{"formula": "B2 TiCo (110)", "sg": "Pm-3m, #221", "xc": "r2SCAN meta-GGA", "remark": "on (110), N next to Ti, H to Co and Ti", "Ea(NH3* dissociation, r2SCAN) [eV]": 0.68, "transition-state energy ETS for dissociative adsorption of NH3 (r²SCAN) [eV]": -0.294, "DFT-r2SCAN energy of side-by-side NH3 dissociation products [eV]": -2.31}
{"formula": "orthorhombic Sc3PS2 (103)", "sg": "Immm, #71", "xc": "r2SCAN meta-GGA", "remark": "on (103), N next to Sc, H to P and Sc", "Ea(NH3* dissociation, r2SCAN) [eV]": 1.35, "kinetic barrier to dissociative adsorption of NH3 gas with the r2SCAN meta-GGA [eV]": 0.47, "DFT-r2SCAN energy of side-by-side NH3 dissociation products [eV]": 0.45, "transition-state energy ETS for dissociative adsorption of NH3 (r²SCAN) [eV]": 0.468}
{"formula": "orthorhombic ScZr2N2 (103)", "sg": "Immm, #71", "xc": "r2SCAN meta-GGA", "remark": "on (103), nearest to Sc and Zr", "Ea(NH3* dissociation, r2SCAN) [eV]": 0.64, "transition-state energy ETS for dissociative adsorption of NH3 (r²SCAN) [eV]": -0.241}
{"formula": "Re3Fe", "sg": "I4/mmm", "case": "(112) surface", "xc": "r2SCAN meta-GGA", "remark": "on (112), next to Re", "Ea(NH3* dissociation, r2SCAN) [eV]": 1.00, "DFT-r2SCAN energy of side-by-side NH3 dissociation products [eV]": -1.80, "transition-state energy ETS for dissociative adsorption of NH3 (r²SCAN) [eV]": -0.1}
{"formula": "monoclinic Dy5SiS5 (010)", "sg": "C2/m, #12", "xc": "r2SCAN meta-GGA", "remark": "on (010), N next to Dy, H to Dy and Si", "Ea(NH3* dissociation, r2SCAN) [eV]": 1.09, "kinetic barrier to dissociative adsorption of NH3 gas with the r2SCAN meta-GGA [eV]": 0.03, "DFT-r2SCAN energy of side-by-side NH3 dissociation products [eV]": -0.53, "transition-state energy ETS for dissociative adsorption of NH3 (r²SCAN) [eV]": 0.033}
{"formula": "Ti3NbIn2N2", "sg": "P3m1", "case": "(0001) surface", "xc": "r2SCAN meta-GGA", "remark": "on the Ti side of (0001), next to Ti", "Ea(NH3* dissociation, r2SCAN) [eV]": 0.48, "DFT-r2SCAN energy of side-by-side NH3 dissociation products [eV]": -3.00, "transition-state energy ETS for dissociative adsorption of NH3 (r²SCAN) [eV]": -0.456}
{"formula": "trigonal Ca9Sn3O2 (0001)", "sg": "P-3m1, #164", "xc": "r2SCAN meta-GGA", "remark": "on (0001), N next to Ca, H to Ca and Sn", "Ea(NH3* dissociation, r2SCAN) [eV]": 0.63, "transition-state energy ETS for dissociative adsorption of NH3 (r²SCAN) [eV]": -0.4, "DFT-r2SCAN energy of side-by-side NH3 dissociation products [eV]": -1.61}
{"formula": "orthorhombic dibarium silicide (001)", "sg": "Pnma, #62", "xc": "r2SCAN meta-GGA", "remark": "on (001), N next to Ba, H to Ba and Si", "Ea(NH3* dissociation, r2SCAN) [eV]": 0.41, "DFT-r2SCAN energy of side-by-side NH3 dissociation products [eV]": -1.38, "transition-state energy ETS for dissociative adsorption of NH3 (r²SCAN) [eV]": -0.137}